Calculated properties

* tetragonal CdO (cadmium monoxide) (P4/nmm, no. 129): rev-vdW-DF2 (remark: doubtful) density of states within about 0.2 eV of the Fermi level 0.132 states/eV per atom